the orthorhombic Nd2S3 (100) surface was studied in band alignment (HSE06, as a correction to r2SCAN+rVV10), where its CBM energy above the H⁺/H₂ level at pH 7 (HSE06) equals -1.13 eV, its VBM offset below the O₂/H₂O redox level at pH 7 (HSE06) equals 1.28 eV and its lesser of the H₂ and O₂ evolution margins in neutral water at the lowest-energy facet with the HSE06 hybrid functional equals -1.13 eV.